| Formula | Symmetry | System | Theory | Remark | Result |
|---|---|---|---|---|---|
| tetragonal CaSc$_4$Au$_5$ | P4/mmm, no. 123 | - | r2SCAN | - | volume per atom 20.1 A^3/atom |
| Cu3Mn3O8 | P43212 | - | r2SCAN+U | - | max. atomic moment 2.83 μB; μ$_{0M}$ 0.65 T; energy of the lowest non-ferromagnetic order relative to the ferromagnetic state -23 meV per magnetic atom |
| Mn5Fe2 | C2/c | - | r2SCAN | - | volume per atom 13.3 A^3/atom |
| orthorhombic MnFe$_6$Ge (111) surface | Cmmm, no. 65 | - | r2SCAN | - | surface energy γ 2.30 J/m² |
| Sc6In2N | Fm-3m | (331) surface | r2SCAN | - | surface energy γ 1.43 J/m² |
| AcN | Fm-3m | - | r2SCAN | - | magnetic moment per atom 0.00 Bohr magnetons per atom |
| orthorhombic BiZr$_4$Te$_3$ | Pmmn, no. 59 | - | r2SCAN | - | electron-phonon resistivity at 300 K 61.0 μΩ·cm |
| orthorhombic Ti$_5$Ir | Cmmm, no. 65 | - | r2SCAN+D4 | - | flat-surface absorptance averaged over the solar spectrum 41 % |
| Ti2SiC | P63/mmc | (10-10) surface | r2SCAN | - | surface energy γ 1.93 J/m² |
| tetragonal Y$_4$Cu$_2$AuSb$_8$ | I$\bar{4}$2m, no. 121 | - | r2SCAN+rVV10 | - | volume per atom 24.1 A^3/atom |
| Mn8Co | I4/mmm | - | r2SCAN+rVV10 | - | volume per atom 13.9 A^3/atom |
| cubic spinel zinc orthogermanate | - | - | r2SCAN | - | high-frequency dielectric constant ε$_∞$ (r2SCAN) 4.12 |
| tetragonal Cu$_2$BeSiTe$_4$ | I$\bar{4}$, no. 82 | temperature: 300, bands: hse06, carriers: holes, doping: 19 | strained cells' stresses (r2SCAN) | - | AMSET input longitudinal modulus 103 GPa |
| triclinic MgV$_4$O$_{10}$ | P$\bar{1}$, no. 2 | - | r2SCAN+U, with HSE06's ε∞ | - | ε$_s$ 17.2 |
| tetragonal RaAg$_2$GeS$_4$ (001) surface | I$\bar{4}$2m, no. 121 | - | r2SCAN+rVV10 | - | ionization potential (IP) 5.29 eV |
| orthorhombic AlP (aluminum monophosphide) | Cmcm, no. 63 | - | r2SCAN | - | magnetic moment per atom 0.00 Bohr magnetons per atom |
| NaCaYMoO6 | P21 | - | r2SCAN | - | volume per atom 12.7 A^3/atom |
| orthorhombic Mg$_2$ZnSeS$_2$ | Cmc2$_1$, no. 36 | - | DD-RSH-CAM with spin-orbit coupling | - | theoretical DD-RSH-CAM direct–fundamental gap difference E$_g$,dir − E$_g$ 0.00 eV |
| Ni5O6 | C2/m | - | r2SCAN | - | volume per atom 9.5 A^3/atom |
| monoclinic SrP$_2$ (11$\bar{1}$) surface | P2$_1$/c, no. 14 | - | r2SCAN+rVV10 | - | surface energy γ 0.81 J/m² |
| orthorhombic LaPdSi$_2$ | Cmcm, no. 63 | - | anisotropic Eliashberg theory in r2SCAN | - | superconducting transition temperature from anisotropic Eliashberg theory in r2SCAN, including any correction for spin-orbit coupling 0.6 K |
| Li2PbMgO4 | Pmn21 | - | DD-RSH-CAM with spin-orbit coupling | - | theoretical energy band gap 4.57 eV |
| monoclinic Sr$_2$AuIn$_3$ | Cm, no. 8 | - | r2SCAN+rVV10 | - | modulus of rigidity (G) 27 GPa; Young's modulus E 67 GPa |
| rhombohedral Mg$_3$IrO$_6$ | R$\bar{3}$, no. 148 | - | r2SCAN | without scattering by spins | aa component of the lattice thermal conductivity tensor at 300 K (BTE with r2SCAN force constants) 5.58 W m⁻¹ K⁻¹; lattice thermal conductivity along the b axis at 300 K (BTE, r2SCAN) 5.58 W m⁻¹ K⁻¹; lattice contribution to the c-axis thermal conductivity at 300 K from Boltzmann transport theory at the r2SCAN level 5.12 W m⁻¹ K⁻¹; lattice contribution to the thermal conductivity at 300 K (directional average, single isotope per element, r2SCAN + BTE) 5.44 W m⁻¹ K⁻¹; maximum directional lattice thermal conductivity at 300 K from the Boltzmann transport equation with r2SCAN 5.58 W m⁻¹ K⁻¹ |